1. Si replacing Ga near the interface of Si3N4 on the polar GaN surfaces, 0.8 Å from the Si3N4/Ga-face GaN(0001) interface (interface 1), on the GaN side: hybrid DFT (HSE06) (remark: one site in one model; shallow levels aren't counted) defect charge q stable over the whole GaN bandgap 1 e
2. an N dangling bond (backed by three Ga) with Se in place of the N near the interface of HfO2 on GaN(0001), 1.2 Å into the GaN from interface 2, the N face, (000-1), of GaN against HfO2: hybrid DFT (HSE06) (remark: one site in one model; shallow levels aren't counted) defect charge q stable over the whole GaN bandgap 0.00 e